Simulation summary

Y$_2$MnBBi in P2, No. 3 was studied in r2SCAN+rVV10 (remark: the magnetic order is undecided), where its largest local moment equals 3.64 Bohr magnetons, its μ$_{0M}$ equals 0.12 T, its Fermi-level spin polarization magnitude equals 1 % and its lowest energy among non-FM spin configurations, referenced to FM equals -96 meV per magnetic atom. Within r2SCAN, Mg₃FeInN₄ in Pbcn, orthorhombic is found to have a largest local moment of 3.47 Bohr magnetons, a μ$_{0M}$ of 0.00 T and a lowest energy among non-FM spin configurations, referenced to FM of -271 meV per magnetic atom. Within r2SCAN+rVV10, BiCu$_3$O$_4$ in P1, No. 1 is found to have a largest local moment of 0.58 Bohr magnetons, a μ$_{0M}$ of 0.00 T, a Fermi-level spin polarization magnitude of 0.00 % and a lowest energy among non-FM spin configurations, referenced to FM of -28 meV per magnetic atom. Mn$_2$Zn$_3$Sb$_4$ in P-3m1, No. 164 was studied in r2SCAN+rVV10, where its largest local moment equals 3.92 Bohr magnetons, its μ$_{0M}$ equals 0.45 T, its Fermi-level spin polarization magnitude equals 32 % and its lowest energy among non-FM spin configurations, referenced to FM equals 47 meV per magnetic atom.